At the LDA + Kubo-Greenwood on PBEsol geometries level, silicon atoms randomly occupying iron lattice sites in FeSi2 (#123) (6.2 per 100 lattice sites, or 19% of the Fe sites, begun with parallel moments, atoms at rest, averaged over directions) (remark: the true value may be far higher, owing to localization; the host has few or slow carriers, so it may be off severalfold; a cell changed shape, which a film might not allow) shows a single-spin-channel residual resistivity ρ0 (spin parallel to the initial magnetisation) of 520 μΩ cm and a ρ0↓ (↓ = spin antiparallel to the starting moments) of 560 μΩ cm. At the LDA + Kubo-Greenwood on PBEsol geometries level, silicon atoms randomly occupying cobalt lattice sites in Co2Si (#62) (3.1 per 100 lattice sites, or 5% of the Co sites, begun with parallel moments, atoms at rest, averaged over directions) (remark: may be somewhat high, as the method gives the perfect crystal a resistivity too; unreliable and perhaps mostly an artifact, as the method gives even the perfect crystal a sizable resistivity; the host has few or slow carriers, so it may be off severalfold; any ferromagnetism of this host is weak, and may not be real) shows a single-spin-channel residual resistivity ρ0 (spin parallel to the initial magnetisation) of 220 μΩ cm and a ρ0↓ (↓ = spin antiparallel to the starting moments) of 300 μΩ cm.